1. Mo(CH₂CHCH₂)₄ + SiH₃N(CH₃)₂ → Mo(CH₂CHCH₂)₃(N(CH₃)₂) + SiH₃CH₂CHCH₂ (ligand exchange, gas phase): transition-state theory with Eckart tunneling on ωB97M-V//ωB97X-D3(BJ) (remark: not checked against measurements; part of the path wasn't followed, so the barrier may be higher) log10 of the reaction probability per collision (100 °C, high-pressure limit) -34.7, log10 of the reaction probability per collision (200 °C, high-pressure limit) -28.8, log10 of the reaction probability per collision (300 °C, high-pressure limit) -24.9, log10 of the reaction probability per collision (400 °C, high-pressure limit) -22.2
2. vapor-phase conversion of ReF₆ and Zn(C₂H₅)₂ into Re(C₂H₅)F₅ and Zn(C₂H₅)F by exchange of ligands: transition-state theory with Eckart tunneling on ωB97M-V//ωB97X-D3(BJ) (remark: not checked against measurements; strong spin-orbit coupling is left out) log10 of the reaction probability per collision (100 °C, high-pressure limit) -11.9, log10 of the reaction probability per collision (200 °C, high-pressure limit) -10.7, log10 of the reaction probability per collision (300 °C, high-pressure limit) -9.9, log10 of the reaction probability per collision (400 °C, high-pressure limit) -9.3
3. the gas-phase abstraction SiCl(CH3)3 + O → SiCl(CH2)(CH3)2 + OH: transition-state theory with Eckart tunneling on ωB97M-V//ωB97X-D3(BJ) log10 of the reaction probability per collision (100 °C, high-pressure limit) -5.1, log10 of the reaction probability per collision (200 °C, high-pressure limit) -4.7, log10 of the reaction probability per collision (300 °C, high-pressure limit) -4.3, log10 of the reaction probability per collision (400 °C, high-pressure limit) -4.1
4. vapor-phase oxidative addition (OA) step Mo(CO)₅ + H₂S → MoH(SH)(CO)₅: transition-state theory with Eckart tunneling on ωB97M-V//ωB97X-D3(BJ) (remark: this method missed its lab check on rates; overstated, as the saddle lies below the reactants; may be far slower at low pressure) log10 of the reaction probability per collision (100 °C, high-pressure limit) -3.6, log10 of the reaction probability per collision (200 °C, high-pressure limit) -3.6, log10 of the reaction probability per collision (300 °C, high-pressure limit) -3.6, log10 of the reaction probability per collision (400 °C, high-pressure limit) -3.5